DFT results

[optB88-vdW] monoclinic Hg4Zn3Se2Te5 (space group Cm), Ga at the Hg position (site 3 of 4), 1 in 12 (remark: doubtful: it includes the strain energy of another functional's geometry): energy of substitution = -0.51 eV
[LDA] stannite Cu2ZnSiTe4 (space group I-42m), Ge substituting for Zn, 1 in 4 (remark: doubtful: it includes the strain energy of another functional's geometry): energy of substitution = 1.56 eV
[r²SCAN+rVV10] zircon-type lanthanum orthovanadate, Na at the vanadium position, 1 in 6: energy of substitution = 9.90 eV
[MACE-MPA-0 (machine-learned potential)] Ba2YPdO6 (space group Fm-3m), Zr substituting for Y, 1 in 4: energy of substitution = -1.60 eV
[HSE06+D3(BJ)] β-GaSe (space group P63/mmc), W substituting for Ga, 1 in 16 (remark: doubtful: it includes the strain energy of another functional's geometry): energy of substitution = 4.51 eV
[vdW-DF-cx] monoclinic In2Ga3Al3P8 (space group Pm), Cd at the In position (site 1 of 2), 1 in 4 (remark: doubtful: it includes the strain energy of another functional's geometry): energy of substitution = 0.88 eV
[r2SCAN] Ti2GaN MAX phase, In at the Ti position, 1 in 16: energy of substitution = 3.92 eV
[r2SCAN] Mg4STe3 (space group Pmn21), Se substituting for S, 1 in 4: energy of substitution = 0.34 eV
[SevenNet-0 (machine-learned potential)] La4Ge3 (space group I-43d), Bi substituting for Ge, 1 in 12: energy of substitution = -0.33 eV
[r2SCAN] Ca4Rh3H12 (space group Im-3m), N substituting for H (1-fold site), 1 in 24 (remark: doubtful): energy of substitution = 0.54 eV
[r2SCAN] Ag2GeTe3 (space group Cc), Nb substituting for Ge, 1 in 6: energy of substitution = -0.26 eV
[r2SCAN] SrRh6GeAs3 (space group P-6m2), Sb substituting for As, 1 in 9: energy of substitution = 0.47 eV
[LDA] triclinic Cd6ZnSTe6 (space group P1), Cu at the Cd position (site 3 of 6), 1 in 12 (remark: doubtful: it includes the strain energy of another functional's geometry): energy of substitution = 1.05 eV
[r2SCAN] tetragonal PtPdAgGa (space group P4mm), Pb at the Ga position, 1 in 8: energy of substitution = 2.43 eV
[HSE06] hexagonal LaIr (space group P6_3/mmc), Sr at the La position, 1 in 16: energy of substitution = 1.67 eV
[r2SCAN] orthorhombic lead tetroxide (space group Pbam), Pd at the Pb position (site 1 of 2), 1 in 12: energy of substitution = 1.65 eV
[r²SCAN+D3(BJ)-ATM] monoclinic yttrium orthoniobate, vanadium at the Y position, 1 in 8: energy of substitution = 5.32 eV
[PET-OMat-S (machine-learned potential)] Hg7ZnTe8 (space group Pm), P substituting for Te (site 4 of 8), 1 in 16: energy of substitution = 0.89 eV
[MS-B86bl] tetragonal Hf2Nb2CN3 (space group P4/mmm), Ti at the Hf position (next to 6 N), 1 in 8 (remark: doubtful: it includes the strain energy of another functional's geometry): energy of substitution = 0.18 eV
[LDA] monoclinic Ga4Al4As7Sb (space group Cm), In at the Al position (site 4 of 4), 1 in 8 (remark: doubtful: it includes the strain energy of another functional's geometry): energy of substitution = 0.67 eV
[MS-PBEl] orthorhombic NbMo3S4Se4 (space group Pmm2), Te at the Se position (next to 3 Mo), 1 in 8 (remark: doubtful: it includes the strain energy of another functional's geometry): energy of substitution = 0.49 eV
[rVV10] trigonal Bi5SbS4Te5 (space group P3m1), As at the S position (site 1 of 4), 1 in 12: energy of substitution = 1.17 eV
[r2SCAN] zinc-blende SiGe (space group F-43m), Be at the Si position, 1 in 16: energy of substitution = 1.41 eV
[r2SCAN] triclinic Ta2WV3C6 (space group P-1), Ti at the vanadium position (site 2 of 2), 1 in 6: energy of substitution = -1.31 eV